We ran ωB97M-V without VV10//ωB97X-D3(BJ) on gaseous TiCl3(NEt2) (name: trichloro(diethylamido)titanium) (remark: not checked against measurements) and found that its mean static electronic polarizability volume α′ is 20.7 Å^3. When gaseous AlMe2(OAc) (name: (acetato)dimethylaluminium) is calculated with ωB97M-V without VV10//ωB97X-D3(BJ) (remark: not checked against measurements), the mean static electronic polarizability volume α′ is 11.7 Å^3. We ran ωB97M-V without VV10//ωB97X-D3(BJ) on gaseous W(OMe) (name: methoxotungsten) (remark: not checked against measurements; a ground state's spin is unsure) and found that its mean static electronic polarizability volume α′ is 13.1 Å^3. We ran ωB97M-V without VV10//ωB97X-D3(BJ) on gaseous Rh(C2H4)2 (name: bis(ethylene)rhodium) (remark: not checked against measurements) and found that its mean static electronic polarizability volume α′ is 13.2 Å^3. When gaseous GaMeBr (name: bromo(methyl)gallium) is calculated with ωB97M-V without VV10//ωB97X-D3(BJ) (remark: not checked against measurements), the mean static electronic polarizability volume α′ is 10.7 Å^3. When gaseous MoCl4I (name: tetrachloroiodomolybdenum) is calculated with ωB97M-V without VV10//ωB97X-D3(BJ) (remark: not checked against measurements), the mean static electronic polarizability volume α′ is 21.8 Å^3. We ran ωB97M-V without VV10//ωB97X-D3(BJ) on gaseous ZrCl2 (name: zirconium dichloride) (remark: not checked against measurements) and found that its mean static electronic polarizability volume α′ is 13.9 Å^3. When gaseous WSF3 (name: trifluorosulfidotungsten) is calculated with ωB97M-V without VV10//ωB97X-D3(BJ) (remark: not checked against measurements), the mean static electronic polarizability volume α′ is 9.04 Å^3. We ran ωB97M-V without VV10//ωB97X-D3(BJ) on gaseous Si(CH2SiMe3)(OMe)3 (name: trimethoxy(trimethylsilylmethyl)silane) (remark: not checked against measurements) and found that its mean static electronic polarizability volume α′ is 21.7 Å^3. When gaseous AlHBr2 (name: dibromohydridoaluminium) is calculated with ωB97M-V without VV10//ωB97X-D3(BJ) (remark: not checked against measurements), the mean static electronic polarizability volume α′ is 10.2 Å^3. We ran ωB97M-V without VV10//ωB97X-D3(BJ) on gaseous SnH2(py) (name: dihydrido(pyridine)tin) (remark: not checked against measurements) and found that its mean static electronic polarizability volume α′ is 17.5 Å^3. When gaseous WBr (name: tungsten monobromide) is calculated with ωB97M-V without VV10//ωB97X-D3(BJ) (remark: not checked against measurements), the mean static electronic polarizability volume α′ is 11.7 Å^3. When gaseous ZnMe(dmp) (name: (3-dimethylaminopropyl)(methyl)zinc) is calculated with ωB97M-V without VV10//ωB97X-D3(BJ) (remark: not checked against measurements), the mean static electronic polarizability volume α′ is 16.2 Å^3. We ran ωB97M-V without VV10//ωB97X-D3(BJ) on gaseous SeOCl (name: chlorooxoselenium) (remark: not checked against measurements) and found that its mean static electronic polarizability volume α′ is 6.89 Å^3. We ran ωB97M-V without VV10//ωB97X-D3(BJ) on gaseous Te(iPr)2 (name: diisopropyltellurium) (remark: not checked against measurements) and found that its mean static electronic polarizability volume α′ is 17.9 Å^3. When gaseous AuBr3 (name: gold tribromide) is calculated with ωB97M-V without VV10//ωB97X-D3(BJ) (remark: not checked against measurements), the mean static electronic polarizability volume α′ is 17.1 Å^3. We ran ωB97M-V without VV10//ωB97X-D3(BJ) on gaseous WSF2 (name: difluorosulfidotungsten) (remark: not checked against measurements) and found that its mean static electronic polarizability volume α′ is 9.21 Å^3. When gaseous Ru(CO)4(NH3) (name: amminetetracarbonylruthenium) is calculated with ωB97M-V without VV10//ωB97X-D3(BJ) (remark: not checked against measurements), the mean static electronic polarizability volume α′ is 16.6 Å^3. When gaseous NiPr (name: isopropylnitrene) is calculated with ωB97M-V without VV10//ωB97X-D3(BJ) (remark: not checked against measurements), the mean static electronic polarizability volume α′ is 6.91 Å^3. When gaseous SbOCl3 (name: trichlorooxoantimony) is calculated with ωB97M-V without VV10//ωB97X-D3(BJ) (remark: not checked against measurements), the mean static electronic polarizability volume α′ is 12.6 Å^3. We ran ωB97M-V without VV10//ωB97X-D3(BJ) on gaseous SnCl4(SMe2) (name: tetrachloro(dimethyl sulfide)tin) (remark: not checked against measurements) and found that its mean static electronic polarizability volume α′ is 21.1 Å^3. We ran ωB97M-V without VV10//ωB97X-D3(BJ) on gaseous CrBr4 (name: chromium tetrabromide) (remark: not checked against measurements) and found that its mean static electronic polarizability volume α′ is 19.3 Å^3. When gaseous CrF (name: chromium monofluoride) is calculated with ωB97M-V without VV10//ωB97X-D3(BJ) (remark: not checked against measurements), the mean static electronic polarizability volume α′ is 7.51 Å^3. We ran ωB97M-V without VV10//ωB97X-D3(BJ) on gaseous AsOCl (name: chlorooxoarsenic) (remark: not checked against measurements) and found that its mean static electronic polarizability volume α′ is 6.86 Å^3. We ran ωB97M-V without VV10//ωB97X-D3(BJ) on gaseous In(NMe2)2 (name: bis(dimethylamido)indium) (remark: not checked against measurements) and found that its mean static electronic polarizability volume α′ is 19.2 Å^3. We ran ωB97M-V without VV10//ωB97X-D3(BJ) on gaseous Sb(NMe2)3 (name: tris(dimethylamido)antimony) (remark: not checked against measurements) and found that its mean static electronic polarizability volume α′ is 21.7 Å^3. We ran ωB97M-V without VV10//ωB97X-D3(BJ) on gaseous Ta(SH) (name: (sulfanyl)tantalum) (remark: not checked against measurements; a ground state's spin is unsure) and found that its mean static electronic polarizability volume α′ is 14.5 Å^3. We ran ωB97M-V without VV10//ωB97X-D3(BJ) on gaseous ZrCl4(NHMe2) (name: tetrachloro(dimethylamine)zirconium) (remark: not checked against measurements) and found that its mean static electronic polarizability volume α′ is 19.6 Å^3. When gaseous HfBr4 (name: hafnium tetrabromide) is calculated with ωB97M-V without VV10//ωB97X-D3(BJ) (remark: not checked against measurements), the mean static electronic polarizability volume α′ is 18.5 Å^3. We ran ωB97M-V without VV10//ωB97X-D3(BJ) on gaseous Fe(CO) (name: carbonyliron) (remark: not checked against measurements; a ground state's spin is unsure) and found that its mean static electronic polarizability volume α′ is 11.9 Å^3. When gaseous VO (name: vanadium monoxide) is calculated with ωB97M-V without VV10//ωB97X-D3(BJ) (remark: not checked against measurements), the mean static electronic polarizability volume α′ is 13.0 Å^3. We ran ωB97M-V without VV10//ωB97X-D3(BJ) on gaseous Sb(NH2) (name: amidoantimony) (remark: not checked against measurements; a ground state's spin is unsure) and found that its mean static electronic polarizability volume α′ is 8.21 Å^3.